Simulation summary

Task: estimate the DFT (r2SCAN) result for fcc Ir.
Answer: logarithmic average phonon frequency ω_log 18 meV, Allen–Dynes root-mean-square phonon frequency ω2 19 meV, λ⟨ω²⟩ 150 meV², phonon energy ħω where cumulative λ(ω) reaches λ/2 18 meV and maximum phonon energy 24 meV

Task: estimate the DFT (r2SCAN) result for Mg in Im-3m.
Answer: logarithmic average phonon frequency ω_log 5.8 meV, Allen–Dynes root-mean-square phonon frequency ω2 17 meV, λ⟨ω²⟩ 130 meV², phonon energy ħω where cumulative λ(ω) reaches λ/2 9.8 meV and maximum phonon energy 33 meV